[PBEsol] monoclinic Ge1 O8 Sn3 [C2/m], +1.5% biaxial strain in the (001) plane: lattice constant a = 9.451 Å, lattice constant b = 6.372 Å, lattice constant c = 4.623 Å, density = 6.641 g/cm³, mean distance to the nearest neighbour = 1.977 Å, shortest distance from Sn to its first shell of neighbours = 2.026 Å
[PBEsol] GaSb [Pm-3m]: lattice constant a = 3.535 Å, density = 7.196 g/cm³, mean distance to the nearest neighbour = 3.062 Å, shortest distance from Ga to another atom = 3.062 Å; vs measured: GaSb (zincblende, F-43m): density 5.614 g/cm³
[PBEsol] Mg2AsCl [P3m1], +1.2% biaxial strain in the (0001) plane: lattice constant a = 4.080 Å, lattice constant c = 6.454 Å, density = 2.837 g/cm³, mean distance to the nearest neighbour = 2.539 Å, shortest distance from As to its first shell of neighbours = 2.602 Å, longest distance from As to its first shell of neighbours = 2.693 Å
[PBE] hexagonal As1 Au2 La2 Sn1 [P6̄m2], -2% biaxial strain in the (0001) plane: lattice constant a = 4.577 Å, lattice constant c = 8.396 Å, density = 9.433 g/cm³, mean distance to the nearest neighbour = 2.877 Å, shortest distance from As to its first shell of neighbours = 2.643 Å, longest distance from As to its first shell of neighbours = 2.643 Å
[PBEsol] T1-phase sodium niobate, -1.5% biaxial strain in the (001) plane: lattice constant a = 7.605 Å, lattice constant b = 7.689 Å, lattice constant c = 7.869 Å, density = 4.732 g/cm³, mean distance to the nearest neighbour = 2.057 Å, shortest distance from Nb to its first shell of neighbours = 1.964 Å; vs measured: unstrained NaNbO3 (Pbcm): density 4.57 g/cm³ (theoretical (X-ray) density)
[PBE+U] trigonal Ag1 O8 V3 Y1 [P3m1]: lattice constant a = 5.891 Å, lattice constant c = 5.383 Å
[PBE] trigonal Ni1 Sn2 Zn1 [P3̄m1], -2% biaxial strain in the (0001) plane: lattice constant a = 4.156 Å, lattice constant c = 5.140 Å, density = 7.806 g/cm³, mean distance to the nearest neighbour = 2.600 Å, shortest distance from Ni to its first shell of neighbours = 2.570 Å, longest distance from Ni to its first shell of neighbours = 2.631 Å
[PBE+D3(BJ)] 1T-HfS2 [P-3m1], -1% biaxial strain in the (0001) plane: lattice constant a = 3.569 Å, lattice constant c = 5.768 Å, density = 6.332 g/cm³, mean distance to the nearest neighbour = 2.534 Å, shortest distance from Hf to its first shell of neighbours = 2.534 Å, longest distance from Hf to its first shell of neighbours = 2.534 Å; vs measured: unstrained HfS2 (CdI2 type, P-3m1): a = 3.635 Å; unstrained HfS2 (hexagonal, P-3m1): density 6.03 g/cm³ (theoretical density)
[PBEsol] rhombohedral C5 Hf1 W1 Zr3 [R3m]: lattice constant a = 3.239 Å, lattice constant c = 39.76 Å, density = 9.597 g/cm³, mean distance to the nearest neighbour = 2.275 Å, shortest distance from Hf to its first shell of neighbours = 2.283 Å, longest distance from Hf to its first shell of neighbours = 2.309 Å
[PBE] orthorhombic Cd2 O8 S1 Se1 [Amm2], -0.8% biaxial strain in the (001) plane: lattice constant a = 7.297 Å, lattice constant b = 5.516 Å, lattice constant c = 8.599 Å, density = 4.451 g/cm³, mean distance to the nearest neighbour = 1.697 Å, shortest distance from Se to its first shell of neighbours = 1.655 Å
[PBEsol] orthorhombic Ba1 O6 Sr1 Zr2 [Amm2]: lattice constant a = 8.307 Å, lattice constant b = 5.877 Å, lattice constant c = 5.895 Å, density = 5.809 g/cm³, mean distance to the nearest neighbour = 2.205 Å, shortest distance from Zr to its first shell of neighbours = 2.055 Å
[PBE] chalcopyrite copper gallium diselenide, at 4 GPa: lattice constant a = 5.564 Å, lattice constant c = 11.04 Å, density = 5.658 g/cm³, mean distance to the nearest neighbour = 2.392 Å, shortest distance from Ga to its first shell of neighbours = 2.426 Å, longest distance from Ga to its first shell of neighbours = 2.426 Å; vs measured: CuGaSe2 (chalcopyrite, I-42d) at ambient pressure: a = 5.61, c = 11 Å (298 K), density 5.56 g/cm³
[r2SCAN+D3(BJ)] TaPtS4 [P2/m], at 1 GPa: lattice constant a = 5.547 Å, lattice constant b = 3.499 Å, lattice constant c = 5.981 Å, density = 7.213 g/cm³, mean distance to the nearest neighbour = 2.418 Å, shortest distance from Ta to its first shell of neighbours = 2.427 Å
[PBE] hexagonal Ir6 Re1 V1 [P6̄m2]: lattice constant a = 5.494 Å, lattice constant c = 4.377 Å, density = 20.18 g/cm³, mean distance to the nearest neighbour = 2.698 Å, shortest distance from V to its first shell of neighbours = 2.699 Å, longest distance from V to its first shell of neighbours = 2.747 Å
[PBE+D3(BJ)] YBiTe3 [R3m], +0.8% biaxial strain in the (0001) plane: lattice constant a = 4.358 Å, lattice constant c = 30.53 Å, density = 6.753 g/cm³, mean distance to the nearest neighbour = 3.042 Å, shortest distance from Te to its first shell of neighbours = 3.001 Å, longest distance from Te to its first shell of neighbours = 3.329 Å; vs measured: unstrained YBiTe3 (Bi2Te2S type, R-3m): density 6.7 g/cm³ (X-ray density)
[PBEsol] YCo5 [P6/mmm]: lattice constant a = 4.828 Å, lattice constant c = 3.895 Å, density = 8.100 g/cm³, mean distance to the nearest neighbour = 2.460 Å; vs measured: a = 4.941, c = 3.971 Å, density 7.58 g/cm³ (CaCu5 type)